Simulation summary

Fe₈Pt₄NiPd [Amm2, no. 38]
functional: PBEsol
average distance from Pd to its 13 nearest neighbors: 2.687 Å